{"compound": "Te2SO7", "space_group": "Pmn2_1", "system": "scheme: MBD, parts: layers", "method": "HSE06+MBD (on r2SCAN+rVV10's structures)", "MBD-corrected HSE06 exfoliation energy E_exf [meV/Å^2]": 38.8}